[LDA] antimony [Pm3̄m, #221] (remark: doubtful): near-Fermi-level density of states (DOS, window half-width ≈ 0.2 eV) = 0.490 states/eV per atom